DFT results

the reaction CH3CNC* → CH2CNC* + H* on Ru(10-15) was studied in r2SCAN+rVV10//rev-vdW-DF2 (remark: the same calculation in rev-vdW-DF2 missed its lab check), where its activation barrier relative to the adsorbed reactant equals 0.48 eV.